DFT results

amorphous SiO2 film surface with an areal OH density of 4.1/nm², reaction PH3 → PH2* + H* (with the H going to the surface's O, opening one of the surface's Si-O bonds), slab cell with a surface area of 1.45 nm² by rev-vdW-DF2//r2SCAN+rVV10 (remark: r2SCAN+rVV10 missed its lab check on barriers; one patch of a glass that a learned potential made; the slab has a lower form) → activation barrier (from the adsorbed state) 2.33 eV, transition-state energy (relative to the separated reactants) 1.85 eV
F-Si(100) surface (2×1, 1 F on each dimer atom), etch step (*Si)2(*SiF)SiF + H2O(g) → (*Si)2SiF(OH) + *SiHF (H2O breaking the Si-Si dimer bond), 1.18 nm² slab model by rev-vdW-DF2//r2SCAN+rVV10 (remark: r2SCAN+rVV10 missed its lab check on barriers) → activation barrier (from the adsorbed state) 1.05 eV, transition-state energy (relative to the separated reactants) 0.60 eV, reverse barrier 1.76 eV